Simulation summary

Formula  Space group  Method  Result
lithium strontium osmium oxide LiSr2OsO6  #225  HSE06  maximum absolute site-projected moment within Os spheres 0.52 μ_B
ordered Mg0.5Zn0.5Te  #8  r2SCAN+rVV10  RMS atomic displacement (Te, a axis, 298 K) 0.119 angstrom; rms displacement of Te along the b axis at 298 K 0.123 angstrom; r.m.s. amplitude of thermal vibration of Te along the c-axis at T = 298 K 0.123 angstrom